Computed values

PET-OMat-S (machine-learned potential) predicts that ZnPtMg4Ge2 (P-6m2) (remark: without LO-TO splitting) has a highest zone-center phonon of 305 cm⁻¹. hybrid DFT (HSE06) gives SnGa2PdCa (I4mm) (fixed CaPdGa2Ge cell) (remark: without LO-TO splitting) a highest zone-center phonon of 228 cm⁻¹.